DFT results

reaction Ru(C6H6)(chd)(g) + 1/2 O2(g) → Ru(s) + 2 C6H6(g) + H2O(g), chd: 1,3-cyclohexadiene
functional: RPBE//rev-vdW-DF2
remark: this method missed its lab check, putting depositions too far uphill
reaction energy (electronic): -3.69 eV
ΔG at 200 °C with each gas at 1 bar: -4.79 eV
ΔG at 300 °C with each gas at 1 bar: -5.01 eV
ΔG at 400 °C with each gas at 1 bar: -5.23 eV

IGZO (space group R3m, no. 160), oxygen monovacancy (V_O), RTA at 300 K, 1×10²⁰ cm⁻³ neutral defects on Ga1Zn3-coordinated oxygen sites of the ordered structure
functional: r2SCAN + T-matrix and Boltzmann transport
remark: this method missed its lab check; the real, disordered material conducts heat much less well; a lower structure may have been missed; this charge state may not be the stable one
cut-off frequency below which phonon modes account for 50% of the lattice heat conduction: 1.3 THz
Λ$_{ph}$ at 50% cumulative κ$_{ph}$: 230 nm